Relaxed structures from a DFT study of the N vacancy at the threading edge (a-type) dislocation in GaN (P63mc)

They can include metastable forms and reference structures, such as a clean host or a free molecule. Learned potentials proposed many of the starting structures, and made any amorphous part.

The defect in the dipole's cell (Ga340N339, charge +1), relaxed in r2SCAN:
679
Lattice="27.1075 0 -0.0001 1.6682 27.6389 -0.0003 0 0 10.3674" pbc="T T T"
Ga 19.482 0.191 0
Ga 22.84 0.23 0
Ga 16.121 0.281 0.001
Ga 26.241 0.382 -0.001
Ga 12.717 0.481 0
Ga 2.542 0.555 -0.001
Ga 5.943 0.695 -0.001
Ga 9.314 0.668 -0.001
Ga 26.854 19.945 0.001
Ga 15.455 19.966 0.001
Ga 2.865 20.088 0
Ga 12.349 20.103 0
Ga 21.136 22.299 0.021
Ga 28.115 22.724 -0.001
Ga 14.191 22.765 0
Ga 19.439 25.127 0.007
Ga 22.847 25.104 0.006
Ga 16.008 25.346 0.003
Ga 26.284 25.286 0.003
Ga 2.579 25.46 0.001
Ga 12.622 25.533 0
Ga 5.947 25.589 -0.001
Ga 9.282 25.618 -0.001
Ga 21.157 19.028 0.356
N 18.024 8.422 1.944
N 21.158 8.376 1.944
N 24.296 8.428 1.943
N 14.93 8.563 1.943
N 27.401 8.577 1.942
N 3.315 8.804 1.932
N 11.913 8.78 1.935
N 6.132 9.201 1.883
N 9.095 9.178 1.886
N 19.624 11.166 1.936
N 22.693 11.166 1.935
N 16.587 11.308 1.938
N 25.735 11.31 1.936
N 1.62 11.545 1.935
N 13.599 11.534 1.936
N 4.557 11.837 1.918
N 10.667 11.821 1.92
N 7.617 11.947 1.914
N 21.157 13.898 1.923
N 18.15 14.036 1.932
N 24.168 14.029 1.93
N 15.183 14.296 1.937
N 27.138 14.294 1.936
N 3.013 14.532 1.932
N 12.205 14.528 1.933
N 6.068 14.665 1.929
N 9.159 14.664 1.929
N 19.692 16.7 1.916
N 22.621 16.689 1.915
N 16.777 17.049 1.937
N 25.538 17.036 1.936
N 1.439 17.251 1.938
N 13.773 17.259 1.939
N 4.505 17.388 1.938
N 7.612 17.436 1.938
N 10.716 17.393 1.939
N 18.569 19.768 1.942
N 23.739 19.752 1.94
N 26.826 19.945 1.944
N 15.485 19.969 1.946
N 2.855 20.085 1.946
N 12.359 20.104 1.947
N 6.024 20.165 1.946
N 9.2 20.172 1.946
N 16.131 0.244 1.968
N 19.482 0.159 1.967
N 22.832 0.192 1.967
N 26.235 0.343 1.963
N 12.725 0.445 1.967
N 2.538 0.518 1.964
N 9.318 0.643 1.97
N 5.943 0.67 1.969
N 17.841 2.911 1.961
N 21.153 2.883 1.959
N 24.482 2.942 1.959
N 14.502 3.027 1.963
N 0.751 3.084 1.96
N 11.098 3.232 1.967
N 4.17 3.274 1.966
N 7.636 3.446 1.98
N 19.528 5.62 1.954
N 22.787 5.627 1.953
N 16.265 5.693 1.956
N 26.068 5.714 1.954
N 12.964 5.847 1.96
N 2.287 5.88 1.958
N 9.561 6.122 1.971
N 5.703 6.154 1.97
N 21.141 22.203 1.999
N 17.563 22.533 1.97
N 24.731 22.502 1.968
N 14.193 22.742 1.961
N 28.115 22.695 1.959
N 4.326 22.831 1.956
N 7.614 22.89 1.956
N 10.894 22.861 1.957
N 19.451 25.08 1.979
N 22.838 25.057 1.978
N 26.277 25.245 1.967
N 16.017 25.308 1.969
N 2.573 25.424 1.962
N 12.628 25.504 1.965
N 5.944 25.562 1.962
N 9.283 25.594 1.964
Ga 19.491 2.016 2.591
Ga 22.826 2.046 2.59
Ga 16.15 2.102 2.591
Ga 26.2 2.183 2.591
Ga 12.761 2.295 2.593
Ga 2.497 2.36 2.593
Ga 5.928 2.532 2.596
Ga 9.336 2.506 2.596
Ga 21.158 4.727 2.588
Ga 17.879 4.756 2.589
Ga 24.446 4.785 2.588
Ga 0.663 4.92 2.588
Ga 14.578 4.872 2.589
Ga 4.057 5.113 2.592
Ga 11.204 5.076 2.594
Ga 7.645 5.314 2.632
Ga 16.428 7.532 2.59
Ga 19.576 7.459 2.589
Ga 22.743 7.466 2.589
Ga 25.9 7.551 2.589
Ga 1.901 7.702 2.589
Ga 13.33 7.676 2.59
Ga 4.91 7.916 2.588
Ga 10.318 7.891 2.59
Ga 21.159 10.204 2.589
Ga 18.065 10.253 2.59
Ga 24.256 10.258 2.589
Ga 15.019 10.403 2.589
Ga 27.308 10.415 2.587
Ga 3.194 10.644 2.583
Ga 12.03 10.624 2.584
Ga 6.111 10.989 2.581
Ga 9.113 10.973 2.583
Ga 19.618 12.98 2.588
Ga 22.697 12.979 2.588
Ga 16.588 13.138 2.587
Ga 25.732 13.138 2.586
Ga 1.601 13.387 2.583
Ga 13.616 13.379 2.584
Ga 4.576 13.647 2.585
Ga 10.646 13.635 2.585
Ga 7.613 13.746 2.584
Ga 21.154 15.677 2.592
Ga 18.128 15.847 2.592
Ga 24.186 15.838 2.591
Ga 15.196 16.14 2.586
Ga 27.122 16.135 2.585
Ga 3.013 16.358 2.587
Ga 12.204 16.356 2.588
Ga 6.071 16.483 2.587
Ga 9.153 16.482 2.587
Ga 19.823 18.492 2.552
Ga 22.486 18.479 2.552
Ga 16.921 18.885 2.59
Ga 25.388 18.869 2.589
Ga 1.338 19.082 2.587
Ga 13.87 19.093 2.588
Ga 4.463 19.216 2.587
Ga 10.758 19.221 2.587
Ga 7.613 19.264 2.587
Ga 19.175 21.539 2.611
Ga 23.119 21.519 2.613
Ga 15.796 21.784 2.59
Ga 26.503 21.756 2.59
Ga 2.71 21.911 2.587
Ga 12.503 21.933 2.588
Ga 5.986 21.996 2.587
Ga 9.243 22.004 2.587
Ga 21.141 24.145 2.588
Ga 24.614 24.341 2.593
Ga 17.672 24.377 2.593
Ga 28.027 24.526 2.591
Ga 14.272 24.58 2.591
Ga 4.29 24.666 2.589
Ga 7.618 24.728 2.59
Ga 10.932 24.7 2.59
Ga 22.827 26.935 2.592
Ga 19.464 26.96 2.592
Ga 26.236 27.089 2.592
Ga 16.054 27.158 2.592
Ga 2.538 27.261 2.592
Ga 5.935 27.408 2.591
Ga 9.291 27.445 2.592
Ga 12.652 27.354 2.592
Ga 7.607 8.461 2.713
N 21.158 4.743 4.546
N 17.882 4.771 4.547
N 24.444 4.804 4.545
N 0.656 4.943 4.547
N 14.584 4.89 4.549
N 16.437 7.529 4.535
N 19.578 7.462 4.536
N 22.741 7.471 4.536
N 25.891 7.551 4.533
N 1.88 7.692 4.528
N 13.349 7.663 4.53
N 4.872 7.889 4.517
N 10.352 7.863 4.52
N 7.604 8.164 4.505
N 18.062 10.247 4.531
N 21.158 10.203 4.53
N 24.258 10.254 4.53
N 15.013 10.385 4.53
N 27.314 10.399 4.528
N 3.201 10.625 4.523
N 12.021 10.603 4.525
N 6.125 10.947 4.499
N 9.097 10.928 4.502
N 19.614 12.978 4.524
N 22.699 12.978 4.524
N 16.575 13.12 4.525
N 25.746 13.121 4.524
N 1.617 13.365 4.526
N 13.6 13.356 4.528
N 4.59 13.624 4.518
N 10.63 13.611 4.519
N 7.613 13.726 4.514
N 21.154 15.696 4.517
N 18.116 15.831 4.521
N 24.198 15.821 4.52
N 15.185 16.115 4.529
N 27.134 16.112 4.528
N 3.024 16.341 4.528
N 12.193 16.337 4.529
N 6.075 16.471 4.526
N 9.148 16.469 4.527
N 19.716 18.487 4.455
N 22.595 18.47 4.454
N 16.887 18.868 4.529
N 25.423 18.852 4.527
N 1.35 19.071 4.535
N 13.859 19.079 4.536
N 4.467 19.212 4.536
N 10.754 19.215 4.537
N 7.613 19.261 4.536
N 2.702 21.924 4.55
N 5.984 22.007 4.547
N 9.246 22.014 4.547
N 19.491 2.037 4.555
N 16.148 2.127 4.555
N 22.829 2.072 4.553
N 26.2 2.214 4.552
N 12.759 2.324 4.558
N 2.497 2.393 4.556
N 9.333 2.529 4.567
N 5.929 2.555 4.566
N 4.051 5.139 4.556
N 11.208 5.1 4.558
N 7.641 5.326 4.591
N 19.21 21.528 4.584
N 23.076 21.505 4.585
N 15.813 21.792 4.56
N 26.485 21.766 4.559
N 12.511 21.942 4.551
N 21.139 24.18 4.566
N 17.675 24.404 4.562
N 24.608 24.369 4.561
N 14.274 24.604 4.557
N 28.024 24.555 4.555
N 4.289 24.691 4.553
N 7.619 24.749 4.552
N 10.933 24.72 4.554
N 19.458 26.987 4.562
N 22.83 26.962 4.561
N 26.237 27.121 4.556
N 16.05 27.188 4.559
N 2.539 27.295 4.555
N 5.937 27.435 4.557
N 12.649 27.381 4.559
N 9.291 27.468 4.558
Ga 19.482 0.192 5.185
Ga 22.841 0.232 5.183
Ga 16.12 0.283 5.184
Ga 26.241 0.383 5.183
Ga 12.717 0.482 5.184
Ga 2.542 0.555 5.183
Ga 5.943 0.695 5.183
Ga 9.314 0.668 5.183
Ga 17.84 2.935 5.18
Ga 21.155 2.908 5.18
Ga 24.486 2.972 5.179
Ga 0.753 3.117 5.179
Ga 14.498 3.057 5.18
Ga 4.171 3.309 5.179
Ga 11.094 3.266 5.179
Ga 7.635 3.458 5.181
Ga 19.529 5.63 5.177
Ga 22.787 5.639 5.177
Ga 16.268 5.703 5.176
Ga 26.065 5.728 5.174
Ga 2.281 5.892 5.169
Ga 12.969 5.857 5.171
Ga 9.557 6.146 5.167
Ga 5.706 6.183 5.166
Ga 18.024 8.414 5.179
Ga 21.158 8.371 5.179
Ga 24.297 8.422 5.178
Ga 14.932 8.546 5.179
Ga 27.399 8.562 5.177
Ga 3.308 8.781 5.175
Ga 11.919 8.755 5.177
Ga 6.162 9.143 5.154
Ga 9.061 9.119 5.156
Ga 19.62 11.153 5.181
Ga 22.697 11.154 5.18
Ga 16.574 11.285 5.179
Ga 25.748 11.288 5.179
Ga 1.634 11.519 5.175
Ga 13.585 11.507 5.176
Ga 4.578 11.807 5.171
Ga 10.645 11.79 5.172
Ga 7.616 11.921 5.169
Ga 21.157 13.887 5.184
Ga 18.129 14.005 5.181
Ga 24.188 13.999 5.181
Ga 15.159 14.265 5.178
Ga 27.161 14.264 5.177
Ga 3.034 14.508 5.177
Ga 12.184 14.502 5.178
Ga 6.076 14.648 5.176
Ga 9.149 14.646 5.176
Ga 19.664 16.677 5.182
Ga 22.65 16.666 5.181
Ga 16.744 17.02 5.183
Ga 25.57 17.008 5.182
Ga 1.457 17.231 5.182
Ga 13.755 17.237 5.182
Ga 4.515 17.377 5.18
Ga 7.612 17.428 5.179
Ga 10.706 17.38 5.181
Ga 23.845 19.74 5.188
Ga 18.465 19.759 5.189
Ga 26.858 19.942 5.185
Ga 15.452 19.963 5.185
Ga 2.865 20.087 5.182
Ga 12.349 20.103 5.183
Ga 6.027 20.169 5.181
Ga 9.197 20.174 5.181
Ga 21.13 22.339 5.244
Ga 24.733 22.542 5.204
Ga 17.555 22.574 5.204
Ga 28.117 22.724 5.187
Ga 14.189 22.766 5.187
Ga 4.328 22.852 5.183
Ga 7.615 22.907 5.182
Ga 10.892 22.879 5.183
Ga 19.435 25.133 5.191
Ga 22.85 25.109 5.19
Ga 16.006 25.347 5.188
Ga 26.285 25.287 5.189
Ga 2.579 25.46 5.185
Ga 12.621 25.533 5.184
Ga 5.947 25.589 5.183
Ga 9.282 25.618 5.183
Ga 21.16 19.191 5.37
N 22.836 0.2 7.15
N 26.235 0.344 7.147
N 2.538 0.519 7.148
N 17.841 2.914 7.144
N 21.154 2.886 7.143
N 24.483 2.945 7.143
N 14.5 3.03 7.146
N 0.751 3.084 7.144
N 4.17 3.274 7.149
N 19.528 5.622 7.137
N 22.787 5.629 7.137
N 16.265 5.695 7.139
N 26.068 5.716 7.138
N 12.964 5.848 7.144
N 2.287 5.88 7.142
N 18.025 8.424 7.128
N 21.158 8.378 7.128
N 24.296 8.43 7.127
N 14.93 8.563 7.127
N 27.401 8.576 7.125
N 3.316 8.803 7.115
N 11.913 8.779 7.119
N 6.133 9.2 7.066
N 9.095 9.177 7.07
N 19.625 11.172 7.12
N 22.692 11.172 7.119
N 16.586 11.308 7.121
N 25.736 11.309 7.12
N 1.622 11.542 7.118
N 13.598 11.532 7.12
N 4.558 11.835 7.102
N 10.667 11.82 7.104
N 7.617 11.946 7.097
N 21.157 13.917 7.111
N 18.146 14.034 7.113
N 24.172 14.026 7.112
N 15.178 14.291 7.121
N 27.143 14.288 7.12
N 3.016 14.53 7.115
N 12.203 14.526 7.116
N 6.069 14.664 7.112
N 9.158 14.663 7.113
N 19.677 16.731 7.105
N 22.638 16.717 7.103
N 16.755 17.043 7.123
N 25.561 17.029 7.122
N 1.449 17.25 7.122
N 13.764 17.258 7.123
N 4.509 17.388 7.122
N 7.612 17.436 7.121
N 10.712 17.392 7.122
N 21.162 19.497 7.147
N 23.877 19.749 7.121
N 18.436 19.769 7.123
N 15.433 19.975 7.126
N 26.878 19.951 7.125
N 2.873 20.088 7.128
N 12.341 20.107 7.129
N 6.028 20.166 7.129
N 9.195 20.174 7.129
N 14.191 22.746 7.146
N 28.116 22.699 7.144
N 4.328 22.833 7.14
N 7.614 22.891 7.139
N 10.892 22.863 7.141
N 2.574 25.425 7.146
N 12.627 25.506 7.149
N 5.944 25.563 7.146
N 9.283 25.596 7.147
N 19.482 0.167 7.151
N 16.127 0.253 7.152
N 12.724 0.447 7.151
N 9.318 0.644 7.154
N 5.943 0.67 7.153
N 11.098 3.233 7.151
N 7.636 3.446 7.164
N 9.561 6.122 7.155
N 5.704 6.154 7.153
N 21.135 22.317 7.195
N 17.567 22.538 7.162
N 24.722 22.504 7.161
N 19.444 25.105 7.162
N 22.843 25.081 7.161
N 26.277 25.248 7.151
N 16.016 25.311 7.153
Ga 19.491 2.021 7.774
Ga 16.148 2.106 7.775
Ga 22.828 2.051 7.774
Ga 26.2 2.184 7.774
Ga 12.76 2.296 7.777
Ga 2.497 2.36 7.777
Ga 5.928 2.532 7.78
Ga 9.335 2.506 7.78
Ga 21.158 4.729 7.772
Ga 17.878 4.758 7.772
Ga 24.447 4.787 7.772
Ga 0.663 4.92 7.772
Ga 14.578 4.874 7.772
Ga 4.057 5.113 7.776
Ga 11.204 5.076 7.777
Ga 7.645 5.314 7.816
Ga 16.428 7.533 7.774
Ga 19.576 7.46 7.773
Ga 22.743 7.467 7.772
Ga 25.9 7.552 7.772
Ga 1.901 7.702 7.773
Ga 13.33 7.676 7.774
Ga 4.91 7.915 7.772
Ga 10.318 7.89 7.774
Ga 21.159 10.207 7.772
Ga 18.066 10.256 7.773
Ga 24.255 10.261 7.772
Ga 15.019 10.403 7.772
Ga 27.309 10.414 7.771
Ga 3.195 10.642 7.767
Ga 12.029 10.623 7.768
Ga 6.112 10.988 7.765
Ga 9.113 10.972 7.766
Ga 19.62 12.989 7.77
Ga 22.695 12.988 7.77
Ga 16.587 13.137 7.77
Ga 25.734 13.136 7.769
Ga 1.605 13.383 7.767
Ga 13.613 13.376 7.768
Ga 4.577 13.645 7.769
Ga 10.644 13.634 7.769
Ga 7.613 13.745 7.768
Ga 21.154 15.716 7.76
Ga 18.124 15.849 7.761
Ga 24.191 15.838 7.761
Ga 15.185 16.134 7.771
Ga 27.134 16.128 7.77
Ga 3.02 16.356 7.771
Ga 12.197 16.354 7.771
Ga 6.073 16.482 7.77
Ga 9.151 16.481 7.771
Ga 19.72 18.526 7.798
Ga 22.593 18.507 7.797
Ga 16.858 18.886 7.775
Ga 25.453 18.867 7.774
Ga 1.366 19.082 7.773
Ga 13.844 19.093 7.774
Ga 4.472 19.216 7.771
Ga 10.749 19.221 7.772
Ga 7.613 19.264 7.771
Ga 19.217 21.499 7.763
Ga 23.066 21.47 7.761
Ga 15.8 21.784 7.769
Ga 26.498 21.754 7.768
Ga 2.71 21.912 7.77
Ga 12.502 21.934 7.771
Ga 5.986 21.997 7.77
Ga 9.242 22.005 7.771
Ga 21.14 24.188 7.782
Ga 24.607 24.34 7.776
Ga 17.676 24.378 7.776
Ga 28.026 24.528 7.774
Ga 14.273 24.582 7.775
Ga 4.29 24.667 7.773
Ga 7.618 24.729 7.773
Ga 10.932 24.702 7.774
Ga 22.831 26.947 7.776
Ga 19.458 26.973 7.776
Ga 26.236 27.09 7.775
Ga 16.053 27.16 7.776
Ga 2.539 27.262 7.775
Ga 5.935 27.408 7.775
Ga 9.291 27.445 7.775
Ga 12.651 27.355 7.776
Ga 7.607 8.46 7.896
N 19.491 2.037 9.739
N 16.148 2.126 9.74
N 22.829 2.071 9.737
N 26.2 2.214 9.736
N 12.759 2.324 9.742
N 2.498 2.392 9.74
N 21.158 4.743 9.73
N 17.882 4.771 9.731
N 24.444 4.804 9.729
N 0.657 4.942 9.73
N 14.584 4.89 9.733
N 4.051 5.139 9.74
N 11.208 5.099 9.742
N 16.436 7.528 9.719
N 19.578 7.461 9.72
N 22.741 7.469 9.719
N 25.891 7.55 9.717
N 1.88 7.691 9.711
N 13.349 7.662 9.714
N 4.872 7.889 9.701
N 10.352 7.863 9.704
N 7.604 8.164 9.689
N 18.06 10.244 9.714
N 21.158 10.201 9.714
N 24.259 10.251 9.713
N 15.011 10.383 9.713
N 27.315 10.396 9.712
N 3.202 10.624 9.707
N 12.02 10.603 9.709
N 6.126 10.947 9.683
N 9.097 10.928 9.686
N 19.611 12.972 9.707
N 22.703 12.972 9.706
N 16.569 13.114 9.709
N 25.751 13.115 9.708
N 1.618 13.365 9.711
N 13.599 13.356 9.712
N 4.591 13.624 9.702
N 10.63 13.611 9.703
N 7.613 13.726 9.698
N 21.154 15.681 9.69
N 18.1 15.813 9.694
N 24.213 15.805 9.693
N 15.183 16.116 9.715
N 27.135 16.113 9.714
N 3.025 16.341 9.712
N 12.192 16.337 9.713
N 6.075 16.471 9.71
N 9.148 16.469 9.711
N 22.602 18.438 9.72
N 19.706 18.454 9.722
N 16.889 18.872 9.723
N 25.419 18.856 9.722
N 1.35 19.072 9.723
N 13.859 19.08 9.724
N 4.466 19.212 9.721
N 10.754 19.216 9.722
N 7.613 19.261 9.721
N 19.214 21.523 9.75
N 23.071 21.5 9.748
N 15.813 21.792 9.741
N 26.483 21.766 9.74
N 2.702 21.924 9.733
N 12.511 21.942 9.734
N 5.984 22.007 9.73
N 9.246 22.014 9.731
N 17.677 24.404 9.748
N 24.606 24.369 9.746
N 14.275 24.604 9.741
N 28.023 24.556 9.739
N 4.289 24.691 9.737
N 7.619 24.749 9.736
N 10.933 24.72 9.738
N 19.459 26.985 9.748
N 22.83 26.96 9.747
N 26.237 27.121 9.74
N 16.051 27.188 9.743
N 2.539 27.295 9.739
N 5.937 27.435 9.741
N 12.649 27.381 9.743
N 9.291 27.468 9.742
N 9.333 2.529 9.751
N 5.929 2.555 9.75
N 7.641 5.325 9.775
N 21.14 24.175 9.768
Ga 6.162 9.143 10.337
Ga 9.061 9.119 10.34
Ga 17.84 2.935 10.364
Ga 21.155 2.907 10.364
Ga 24.486 2.971 10.363
Ga 0.753 3.116 10.363
Ga 14.498 3.056 10.364
Ga 4.171 3.309 10.363
Ga 11.095 3.266 10.363
Ga 7.635 3.458 10.365
Ga 19.529 5.63 10.361
Ga 22.787 5.639 10.36
Ga 16.268 5.702 10.359
Ga 26.065 5.727 10.358
Ga 2.281 5.891 10.353
Ga 12.968 5.856 10.355
Ga 9.557 6.146 10.351
Ga 5.706 6.183 10.35
Ga 18.024 8.412 10.363
Ga 21.158 8.37 10.362
Ga 24.297 8.42 10.362
Ga 14.931 8.545 10.363
Ga 27.399 8.56 10.361
Ga 3.308 8.781 10.359
Ga 11.919 8.755 10.361
Ga 19.618 11.149 10.364
Ga 22.698 11.149 10.363
Ga 16.572 11.281 10.363
Ga 25.75 11.284 10.362
Ga 1.634 11.518 10.359
Ga 13.585 11.507 10.36
Ga 4.578 11.807 10.354
Ga 10.645 11.79 10.355
Ga 7.616 11.921 10.353
Ga 21.157 13.876 10.36
Ga 18.123 13.995 10.364
Ga 24.194 13.989 10.363
Ga 15.159 14.265 10.361
Ga 27.162 14.264 10.36
Ga 3.035 14.508 10.361
Ga 12.183 14.502 10.362
Ga 6.076 14.649 10.36
Ga 9.149 14.646 10.36
Ga 19.651 16.631 10.359
Ga 22.662 16.62 10.359
Ga 16.747 17.02 10.363
Ga 25.567 17.008 10.362
Ga 1.457 17.231 10.365
Ga 13.755 17.237 10.366
Ga 4.515 17.377 10.364
Ga 7.612 17.428 10.364
Ga 10.706 17.38 10.365
Ga 18.481 19.767 10.358
Ga 23.826 19.75 10.357
Ga 6.027 20.169 10.366
Ga 9.197 20.175 10.366
Ga 24.726 22.537 10.365
Ga 17.563 22.568 10.366
Ga 4.328 22.852 10.366
Ga 7.615 22.907 10.365
Ga 10.893 22.878 10.366
